Computed values

Sn2S3Se [Cm], sheet, 2 layers / HSE06@PBE (remark: doubtful) / ionization potential 6.64 eV
monoclinic SnZnO3(0 0 1) slab [C2/m], d_slab = 17.4 Å / DFT (LDA) / surface formation energy 0.86 J/m²
orthorhombic Na3Sb [Cmcm], substitutional Bi on the Sb site, doped at 1 in 8, biaxially strained by -1.2% in the (11-20) plane / DFT (LDA) (remark: doubtful: it includes the strain energy of another functional's geometry) / substitution energy E_sub 0.10 eV
MnBr2, substitutional Li on the Mn site in a sheet, doped with 14.3% lithium / DFT-PBE / electron work function 6.10 eV